V5P3 (P63/mcm) by r2SCAN meta-GGA (remark: the magnetic order is undecided) => total magnetic moment per atom 0.0 μB per atom
Rb4MgF6 (R-3c) by r²SCAN+rVV10 => total magnetic moment per atom 0.0 μB per atom
monoclinic Sr3MgPd (Cm, #8) by r2SCAN meta-GGA => total magnetic moment per atom 0.0 μB per atom
tetragonal Fe5Co (P4/mmm, #123) by r2SCAN meta-GGA => total magnetic moment per atom 2.5 μB per atom